Simulation summary

- amorphous Al2O3 surface bearing 7.2 OH groups per nm², reaction C3H7Cl2OSi* + H* → C3H8Cl2OSi at a full inhibitor layer of trichloro(propyl)silane (bound by Si(nPr)Cl3 + H* → SiC3H7Cl2* + HCl; 2.7 per nm²), surface cell area 1.11 nm²: transition-state theory on rev-vdW-DF2//r²SCAN+rVV10 (remark: r2SCAN+rVV10 missed its lab check on layers' densities and losses; one patch of a glass that a learned potential made; the slab has a lower form) Arrhenius activation energy Ea,f of the forward step, T = 250 °C 0.58 eV, common logarithm of the forward-reaction rate coefficient in s⁻¹ at 250 °C 6.8, log10 of the back-reaction rate constant in s⁻¹ at 250 °C 12.8, Arrhenius activation energy for desorption of the gaseous product at 250 °C 0.82 eV, 250 °C desorption rate constant of the gaseous product, as log10(k/s⁻¹) 10.5
- amorphous WO3 with 4.1 × 10¹⁴ OH/cm² (model of W native oxide), reaction C4H9S* → C4H8 + S* + H* at a full inhibitor layer of butanethiol (bound by BuSH + OH* → C4H9S* + H2O; 4.1 per nm²), surface cell area 1.46 nm²: transition-state theory on r²SCAN+rVV10 (remark: this method missed its lab check on layers' densities and losses; one patch of a glass that a learned potential made) Arrhenius activation energy Ea,f of the forward step, T = 250 °C 1.66 eV, forward log10 A (A in s⁻¹, 250 °C) 12.7, common logarithm of the forward-reaction rate coefficient in s⁻¹ at 250 °C -3.2, log10 of the back-reaction rate constant in s⁻¹ at 250 °C 4.3, Arrhenius activation energy for desorption of the gaseous product at 250 °C 0.41 eV, log10 of the frequency factor for desorption of the gaseous product in s⁻¹ at 250 °C 16.8
- bare Ru(0001) slab, reaction C3H7ClSi* → C3H7* + ClSi* at a full inhibitor layer of trichloro(propyl)silane (bound by Si(nPr)Cl3 → SiC3H7Cl* + 2 Cl*; 1.3 per nm²), surface cell area 1.57 nm²: transition-state theory on r²SCAN+rVV10 (remark: this method missed its lab check on layers' densities and losses; a higher saddle may lie on the way; an unconfirmed saddle; with estimated vibrations) Arrhenius activation energy Ea,f of the forward step, T = 250 °C 0.77 eV, forward log10 A (A in s⁻¹, 250 °C) 13.5, common logarithm of the forward-reaction rate coefficient in s⁻¹ at 250 °C 6.1, log10 of the gross forward rate per site in s⁻¹ at 250 °C, not corrected for the reverse reaction 6.1
- model of the native oxide film on cobalt, wurtzite CoO(0001) with bridging OH at a surface density of 5.7 nm⁻², reaction C6H6N* + H* → aniline at a full inhibitor layer of aniline (bound by aniline + OH* → C6H6N* + H2O; 3.6 per nm²), surface cell area 1.40 nm²: transition-state theory on HSE06-D3(BJ)//r²SCAN+rVV10 (remark: r2SCAN+rVV10 missed its lab check on layers' densities and losses; a lower path may exist) Arrhenius activation energy Ea,f of the forward step, T = 250 °C 0.81 eV, common logarithm of the forward-reaction rate coefficient in s⁻¹ at 250 °C 4.9, log10 of the back-reaction rate constant in s⁻¹ at 250 °C 12.7